DFT results

formula & symmetry & system & functional & remark & result \\
\hline
CaMgAg$_{2}$ (110) & Fm-3m, cubic & - & RPBE & - & barrier to splitting gaseous NH3 in RPBE 0.84 eV; barrier to splitting adsorbed NH3 in RPBE 1.41 eV; transition-state energy for splitting NH3 in RPBE 0.84 eV; adsorption energy of whole NH3 in RPBE -0.57 eV; energy of NH3's fragments side by side in RPBE 0.01 eV \\
Li$_{2}$Zn (001) & I4/mmm, tetragonal & - & RPBE & - & barrier to splitting gaseous NH3 in RPBE 0.75 eV; barrier to splitting adsorbed NH3 in RPBE 1.19 eV; transition-state energy for splitting NH3 in RPBE 0.75 eV; adsorption energy of whole NH3 in RPBE -0.44 eV; energy of NH3's fragments side by side in RPBE -0.66 eV \\
Ba3NiCu2 & C2/m & (001) surface & RPBE & - & barrier to splitting gaseous NH3 in RPBE 0.83 eV; barrier to splitting adsorbed NH3 in RPBE 1.19 eV; transition-state energy for splitting NH3 in RPBE 0.83 eV; adsorption energy of whole NH3 in RPBE -0.37 eV; energy of NH3's fragments side by side in RPBE -0.95 eV \\
SrAl$_{2}$ (011) & Imma, orthorhombic & - & RPBE & - & barrier to splitting gaseous NH3 in RPBE 0.44 eV; barrier to splitting adsorbed NH3 in RPBE 0.99 eV; transition-state energy for splitting NH3 in RPBE 0.44 eV; adsorption energy of whole NH3 in RPBE -0.55 eV; energy of NH3's fragments side by side in RPBE -0.62 eV \\
YAg2 & I4/mmm & (110) surface & RPBE & - & barrier to splitting gaseous NH3 in RPBE 0.36 eV; barrier to splitting adsorbed NH3 in RPBE 1.08 eV; transition-state energy for splitting NH3 in RPBE 0.36 eV; adsorption energy of whole NH3 in RPBE -0.71 eV; energy of NH3's fragments side by side in RPBE -0.45 eV \\
LaZn$_{2}$ (011) & Imma, orthorhombic & - & RPBE & - & barrier to splitting gaseous NH3 in RPBE 0.39 eV; barrier to splitting adsorbed NH3 in RPBE 0.93 eV; transition-state energy for splitting NH3 in RPBE 0.39 eV; adsorption energy of whole NH3 in RPBE -0.54 eV; energy of NH3's fragments side by side in RPBE -0.74 eV \\
BaSrSb (001) & I4/mmm, tetragonal & - & RPBE & on (001), nearest to Ba and Sb & barrier to splitting gaseous NH3 in RPBE 0.84 eV; barrier to splitting adsorbed NH3 in RPBE 1.27 eV; transition-state energy for splitting NH3 in RPBE 0.84 eV; energy of NH3's fragments side by side in RPBE 0.62 eV \\
SrGa$_{2}$ (011) & Imma, orthorhombic & - & RPBE & - & barrier to splitting gaseous NH3 in RPBE 0.47 eV; barrier to splitting adsorbed NH3 in RPBE 1.03 eV; transition-state energy for splitting NH3 in RPBE 0.47 eV; adsorption energy of whole NH3 in RPBE -0.56 eV; energy of NH3's fragments side by side in RPBE -0.49 eV \\
erbium copper phosphide ErCu2P2 & P-3m1 & (0001) surface plane & RPBE & - & barrier to splitting gaseous NH3 in RPBE 1.57 eV; barrier to splitting adsorbed NH3 in RPBE 1.88 eV; transition-state energy for splitting NH3 in RPBE 1.57 eV; adsorption energy of whole NH3 in RPBE -0.31 eV; energy of NH3's fragments side by side in RPBE 1.50 eV \\
LaMn2Si2 & I4/mmm & (001) surface & RPBE & - & barrier to splitting gaseous NH3 in RPBE 0.49 eV; barrier to splitting adsorbed NH3 in RPBE 0.95 eV; transition-state energy for splitting NH3 in RPBE 0.49 eV; adsorption energy of whole NH3 in RPBE -0.47 eV; energy of NH3's fragments side by side in RPBE -0.85 eV \\
CaCu (110) & Pm-3m, cubic & - & RPBE & - & barrier to splitting gaseous NH3 in RPBE 0.51 eV; barrier to splitting adsorbed NH3 in RPBE 1.00 eV; transition-state energy for splitting NH3 in RPBE 0.51 eV; adsorption energy of whole NH3 in RPBE -0.49 eV; energy of NH3's fragments side by side in RPBE -0.55 eV \\
LaAgPb (11-21) & P-62m, hexagonal & - & RPBE & - & barrier to splitting gaseous NH3 in RPBE 0.34 eV; barrier to splitting adsorbed NH3 in RPBE 1.11 eV; transition-state energy for splitting NH3 in RPBE 0.34 eV; adsorption energy of whole NH3 in RPBE -0.77 eV; energy of NH3's fragments side by side in RPBE -0.42 eV \\
B2 C2 Tm1 (001) & P4/mbm & - & RPBE & - & barrier to splitting gaseous NH3 in RPBE 0.01 eV; barrier to splitting adsorbed NH3 in RPBE 1.05 eV; transition-state energy for splitting NH3 in RPBE 0.01 eV; adsorption energy of whole NH3 in RPBE -1.04 eV \\